DFT results

| crystal | symmetry | functional | result | experiment |
|---|---|---|---|---|
| CoCl2 | I41/amd | r2SCAN+rVV10 | maximum magnetic moment on an individual atom 2.60 Bohr magnetons; net magnetization 0.57 T; energy of the lowest non-ferromagnetic order relative to the ferromagnetic state 5 meV per magnetic atom | CoCl2 (rhombohedral, R-3m): ordered moment = 3.1 μB (for Co, neutron diffraction) |
| CdI2-type titanium dichloride | - | r2SCAN+U+rVV10 | maximum magnetic moment on an individual atom 1.54 Bohr magnetons; net magnetization 0.00 T; energy of the lowest non-ferromagnetic order relative to the ferromagnetic state -30 meV per magnetic atom | - |
| Rb₂MnPdF₆ | #225 | r2SCAN+U | maximum magnetic moment on an individual atom 4.27 Bohr magnetons; net magnetization 0.52 T | - |
| Sr₂CoIrO₆ | #87 | DFT (r2SCAN) | maximum magnetic moment on an individual atom 2.80 Bohr magnetons; net magnetization 0.58 T; absolute value of the spin polarization at EF 100 %; energy of the lowest non-ferromagnetic order relative to the ferromagnetic state 37.5 meV per magnetic atom | - |
| NbMoBr₆ | #162 | r2SCAN+U+rVV10 | maximum magnetic moment on an individual atom 2.05 Bohr magnetons; net magnetization 0.00 T; energy of the lowest non-ferromagnetic order relative to the ferromagnetic state -9 meV per magnetic atom | - |
| Co₇Ir | #225 | DFT (r2SCAN) | maximum magnetic moment on an individual atom 2.02 Bohr magnetons; net magnetization 1.80 T; absolute value of the spin polarization at EF 50 %; energy of the lowest non-ferromagnetic order relative to the ferromagnetic state 142 meV per magnetic atom | - |
| Zn₃V₄(PO₄)₆ | #2 | r2SCAN+U | maximum magnetic moment on an individual atom 1.51 Bohr magnetons; net magnetization 0.00 T; energy of the lowest non-ferromagnetic order relative to the ferromagnetic state -10 meV per magnetic atom | - |
| LiVTe₂ | #12 | r2SCAN+rVV10 | maximum magnetic moment on an individual atom 2.12 Bohr magnetons; net magnetization 0.26 T; absolute value of the spin polarization at EF 81 %; energy of the lowest non-ferromagnetic order relative to the ferromagnetic state 8 meV per magnetic atom | - |